## GaBr₂I in P6₃/mmc, #194, (112̄0) in-plane biaxial strain of -1.5%
r²SCAN results
volume: 41.2 Å³/atom